Computed values

According to MACE-MPA-0 (machine-learned potential), HfMnAu4 (P4/mmm) (at 8 GPa) has a lowest optical phonon at the zone centre (negative if imaginary) of 65.73 cm⁻¹. At the DFT (PBEsol) level, hexagonal YMo2B6 (P6/mmm) (remark: without LO-TO splitting) shows a top optical phonon of 919 cm⁻¹.